According to optB88-vdW, AlPSSn (space group P3m1) has a lowest optical phonon frequency at Γ (imaginary shown as negative) of 71.56 cm⁻¹.
According to GGA-PBEsol, MoP2 (space group C2/m) has a lowest optical phonon frequency at Γ (imaginary shown as negative) of 186.0 cm⁻¹.
According to r²SCAN, AgCu2SbTe4 (space group I-42m) has a lowest optical phonon frequency at Γ (imaginary shown as negative) of 38.29 cm⁻¹.
According to r²SCAN, GeMg2Se4 (space group Fd-3m) has a lowest optical phonon frequency at Γ (imaginary shown as negative) of 67.76 cm⁻¹.